First-principles data

r²SCAN gives aluminium arsenide in P4₂/mnm a density of 3.534 g/cm^3, a ⟨d_NN⟩ of 2.440 angstrom, a unit-cell edge length a of 6.892 angstrom, a c-axis lattice parameter of 4.033 angstrom and a minimum nearest-neighbour distance for Al of 2.440 angstrom. In experiments on AlAs (zincblende, F-43m), the density is 3.74 g/cm³ (300 K).
r²SCAN+rVV10 predicts that Ag2 Au3 in C2/m (+2.4% biaxial strain in the (001) plane) has a density of electronic states g(E) within roughly 0.2 eV on either side of the Fermi level of 0.249 states/eV per atom and a mean in-plane stress (negative in compression) of 2.337 GPa.
GGA-PBEsol gives Na2NiO2 in R-3m a wavenumber of the lowest-lying optical phonon at the Brillouin zone centre (negative if imaginary) of 117.7 cm-1.
HSE gives Ba2 Ca1 F6 in Immm a calculated lowest direct band-gap energy E_dir of 8.716 eV.
GGA-PBEsol gives Ni1 Pt3 Ta6 in Amm2 a wavenumber of the lowest-lying optical phonon at the Brillouin zone centre (negative if imaginary) of 21.43 cm-1.
GGA-PBEsol gives Rh2 Sn1 Ti1 in I4/mmm a bulk modulus K of 207 GPa.
r²SCAN gives Ag2TeI4 in I4/m a static dielectric constant of 11.2.
HSE gives Ti1 V5 W2 in I4/mmm a density of electronic states g(E) within roughly 0.2 eV on either side of the Fermi level of 1.078 states/eV per atom.